First-principles data

MgGeS3 (Pnma) was studied in MACE-MPA-0 (machine-learned potential) (remark: without LO-TO splitting), where its highest phonon wavenumber at q = 0 (without LO–TO splitting) equals 296 1/cm.
SnIn4Te4 (Pa-3) was studied in LDA, where its hole effective mass mh* harmonically averaged over directions equals 0.225 m0, its modulus of rigidity (Hill average) equals 5.28 GPa, its polycrystalline Young's modulus (Hill) equals 14.77 GPa, its elastic stiffness c11 equals 24.75 GPa and its elastic stiffness c12 equals 24.22 GPa.
AlAuO2 (I-42d) was studied in N12, where its formation enthalpy equals -1.6 eV atom⁻¹.
SiSn (P3m1) was studied in LDA, where its modulus of rigidity (Hill average) equals 43.06 GPa, its polycrystalline Young's modulus (Hill) equals 106.2 GPa, its elastic stiffness c11 equals 129.8 GPa, its elastic stiffness c12 equals 40.47 GPa and its elastic stiffness c13 equals 28.22 GPa.
Within PBEsol, LaRh2P (Cmmm) is found to have a N(E) within ~0.2 eV of EF of 0.493 states/eV per atom.
Within r²SCAN, CdZnZr4C (P-1) is found to have a N(E) within ~0.4 eV of EF of 0.687 states/eV per atom.
PdNi (Pmma) (at 9 GPa) was studied in PBEsol, where its calculated bandgap equals 0.0 eV.
InGa5P2Bi4 (P3m1) was studied in MACE-MPA-0 (machine-learned potential), where its softest optical mode frequency at q = 0 (negative if unstable) equals 16.71 1/cm.
RbKCu4Cl4I2 (Pm) (+4.5% biaxial strain in the (100) plane, other dimensions held) was studied in GLLB-SC, where its calculated direct band gap equals 4.525 eV.
Co5Ge (P-3m1) (at 10 GPa) was studied in r²SCAN, where its net magnetic moment μ equals 1.4 μB/atom.
Ni3Mn2 (R-3m) (-3.6% biaxial strain in the (10-10) plane) was studied in r²SCAN, where its spin polarization ratio near the Fermi energy equals -35.57 %.
CdSrO2 (P4/mmm) was studied in LDA, where its N(E) within ~0.2 eV of EF equals 0.089 states/eV per atom.
NiCo2Ru (Cm) (at 16 GPa) was studied in PBEsol, where its longest Ru bond length in the first coordination shell equals 2.497 Å and its (V − V0)/V0 equals -5.659 %.
Zr6Ge2N (P-31m) was studied in HSE06, where its softest optical mode frequency at q = 0 (negative if unstable) equals 58.09 1/cm.
Mn2Ti7 (C2/m) was studied in SevenNet-l3i5 (machine-learned potential), where its volume per atom equals 15 Å³/atom.
NiTiSrAs2 (C2) was studied in BEEF-vdW, where its net magnetic moment μ equals 0.0 μB/atom.
Within PBEsol, Al8Cu4Rh3Co (Imm2) (+1.5% biaxial strain in the (001) plane, other dimensions held) is found to have a N(E) within ~0.4 eV of EF of 0.139 states/eV per atom, an elastic strain energy of 6.621 meV/atom and a mean in-plane normal stress in the tension-positive convention of 5.801 GPa.
Within SCAN, SnGe3O6 (R3) is found to have a hole effective mass mh* harmonically averaged over directions of 0.861 m0.
Bi2Cd4O (I4/mmm) (on the lattice of Ca4Bi2O) was studied in LDA, where its N(E) within ~0.2 eV of EF equals 0.454 states/eV per atom.
Within HSE06, BiInHf4 (Cmmm) is found to have a N(E) within ~0.2 eV of EF of 0.292 states/eV per atom.
Ca2NCl (R-3m) was studied in GLLB-SC, where its conduction-band effective mass equals 0.63 m0.
Within LDA+SOC, Ti5Ru3 (Im-3m) is found to have a net magnetic moment μ of 0.0 μB/atom.
Within DSH, NbRb2O3F (I4mm) is found to have a calculated bandgap of 4.5 eV.
TiZr3O8 (I-42m) (+0.8% biaxial strain in the (001) plane) was studied in revM06, where its calculated direct band gap equals 7.353 eV.
BeP2 (P21/c) (+1% biaxial strain in the (010) plane) was studied in PBEsol, where its hole effective mass mh* harmonically averaged over directions equals 0.419 m0, its elastic strain energy equals 1.859 meV/atom and its mean in-plane normal stress in the tension-positive convention equals 1.899 GPa.
Within PBEsol, Ni3RuY4 (I4/mmm) (I4/mmm order with 42% unlike pairs) is found to have a formation enthalpy of -0.3 eV atom⁻¹.
MgCdS2 (P3m1) (+1% biaxial strain in the (10-10) plane) was studied in MS1, where its calculated bandgap equals 2.4 eV.
Within MACE-MPA-0+D3(BJ) (machine-learned potential), In3Al2AsSb4 (C2) is found to have a bulk modulus K of 52 GPa.
TeO2 (C2/c) (+4.5% shear strain between [100] and [010]) was studied in r2SCAN+rVV10, where its hole effective mass mh* harmonically averaged over directions equals 0.965 m0, its elastic strain energy equals 1.779 meV/atom and its shearing stress equals 0.826 GPa.
GaVO4 (I41/amd) was studied in r²SCAN, where its optical absorption threshold at 10 per micron equals 3.658 eV, its R at 589 nm equals 16.67 %, its refractive index at a wavelength of 589 nm equals 2.380, its extinction coefficient at 589 nm equals 0.000, its refractive index at a wavelength of 193 nm equals 1.535 and its extinction coefficient at 193 nm equals 1.108.
Within vdW-DF-cx, HgKN3O6 (R3) (remark: doubtful) is found to have a hole effective mass mh* harmonically averaged over directions of 1.601 m0.
MoW4TaN6 (P-6m2) was studied in r²SCAN, where its N(E) within ~0.4 eV of EF equals 0.472 states/eV per atom.